Within DFT-r2SCAN, Zr5Os4Cu (space group P4/nmm) is found to have a theoretical bandgap of 0.00 eV.

Eu3(PO4)2 (space group P-3m1) was studied in r2SCAN+U, with Eu²⁺ and U = 5 eV, where its position of the lowest unoccupied 4f level (r2SCAN+U) equals 12.9 eV and its r2SCAN+U energy of the highest occupied 4f state equals 2.4 eV.

Within r2SCAN+rVV10, Cs3PtF (space group R-3c) is found to have a magnetic moment of 0.00 μB per atom.

Rb3RhO4 (space group I4/mmm) was studied in DFT-r2SCAN, where its mass density equals 4.49 g/cc, its energy relative to competing phases equals 37 meV atom⁻¹ and its crystal binding energy relative to isolated atoms equals 3.57 eV/atom.

Within DFT-r2SCAN, Ba2ZnSi3 (space group P6/mmm) is found to have a theoretical bandgap of 0.00 eV.

CsBrO3 (space group R3m) was studied in DFT-PBE, where its magnetic moment equals 0.00 μB per atom.

Ge2H3Cl2 (space group R3) was studied in r2SCAN+D4, where its mass density equals 2.58 g/cc and its energy relative to competing phases equals 75 meV atom⁻¹.

Cs2BaEuI6 (space group R3) was studied in DFT-PBE, where its maximum local moment m_max equals 6.92 Bohr magnetons, its net magnetization equals 0.15 T and its energy gain of the FM state over the most stable alternative spin configuration equals 0.0 meV per magnetic atom.

CsCoPdF5 (space group Imma) was studied in r2SCAN+U, where its formation energy per atom equals -2.23 eV/atom.

MgZr3Cu4 (space group R-3m) was studied in DFT-PBE, where its K0 equals 107 GPa.

MgTiH4 (space group P4/mmm) was studied in DFT-r2SCAN, where its maximum local moment m_max equals 0.82 Bohr magnetons, its net magnetization equals 0.00 T, its abs((N_↑ − N_↓)/(N_↑ + N_↓)) at EF equals 0.0 % and its energy gain of the FM state over the most stable alternative spin configuration equals -111 meV per magnetic atom.

AlOF (space group Pmn21) was studied in DFT-PBE, where its magnetic moment equals 0.00 μB per atom.

TlTbP2Se6 (space group P21) was studied in HSE06+D3, where its formation energy per atom equals -0.76 eV/atom.

Within DD-RSH-CAM with spin-orbit coupling, Na4HgSb2 (space group R-3m) is found to have a theoretical bandgap of 1.43 eV.

Within r2SCAN0, NaLi3Cl4 (space group Pm-3m) is found to have a magnetic moment of 0.00 μB per atom.

CsMn2FeSe4 (space group P2) was studied in DFT-r2SCAN, where its mass density equals 3.93 g/cc, its energy relative to competing phases equals -7 meV atom⁻¹ and its crystal binding energy relative to isolated atoms equals 3.71 eV/atom.

Within r2SCAN+rVV10, Pb3Bi2Sn3S9 (space group R3m) is found to have a volume of 25.5 Å³/atom.

VAsO4 (space group P2_12_12) was studied in r2SCAN+U, where its volume equals 9.6 Å³/atom.

Within DFT-r2SCAN, TaVW2B6 (space group I41md) is found to have a mass density of 11.94 g/cc, a crystal binding energy relative to isolated atoms of 7.14 eV/atom and a density of states at the Fermi level of 0.33 per eV per atom.

Within DFT-r2SCAN, TlSrHfF7 (space group Cmcm) is found to have a magnetic moment of 0.00 μB per atom.

Within DFT-PBE, Lu2In2Hf3O12 (space group P1) is found to have a mass density of 9.02 g/cc, an energy relative to competing phases of 31 meV atom⁻¹ and a crystal binding energy relative to isolated atoms of 6.62 eV/atom.

Within r2SCAN+rVV10, TlPd2Se3 (space group P-3m1) is found to have a mass density of 8.04 g/cc, an energy relative to competing phases of -49 meV atom⁻¹ and a crystal binding energy relative to isolated atoms of 3.67 eV/atom.

TiTaC2 (space group R-3m) was studied in DFT-PBE, where its magnetic moment equals 0.00 μB per atom.

Within DFT-r2SCAN, TaNbN (space group P31m) is found to have a K0 of 286 GPa.

Within DFT-r2SCAN, VNi4As2 (space group P4_2/mnm) is found to have a theoretical bandgap of 0.00 eV.

Mg2Co3Cu (space group P6_3/mmc) was studied in DFT-PBE, where its volume equals 13.6 Å³/atom.

Within PBEsol+U+V (U and V by linear response), CaVHO2 (space group P4/mmm) (element: V) is found to have an energy gap at the PBEsol+U+V level of 2.54 eV.

Within r2SCAN+rVV10, La2BiSb (space group R-3m) is found to have a mass density of 7.10 g/cc, a crystal binding energy relative to isolated atoms of 4.86 eV/atom and a density of states at the Fermi level of 0.078 per eV per atom.

CaCoSi (space group Pnma) was studied in DFT-r2SCAN, where its volume equals 16.4 Å³/atom.

Within r2SCAN+rVV10, EuCuSn (space group P63/mmc) is found to have a shear modulus of 24 GPa and a Young modulus of 62 GPa.

Cu5Fe3O6Cl2 (space group I-43m) was studied in DFT-r2SCAN, where its maximum local moment m_max equals 3.51 Bohr magnetons, its net magnetization equals 0.00 T and its energy gain of the FM state over the most stable alternative spin configuration equals -263 meV per magnetic atom.

Within DFT-HSE06, tetragonal BaMoO4 is found to have a theoretical smallest direct band-gap energy Eg,dir of 5.58 eV. When it is measured, the optical gap is 4.3 eV (scheelite, powder, solid-state synthesis at 900 C, crystallite size 154 nm, UV-Vis absorption).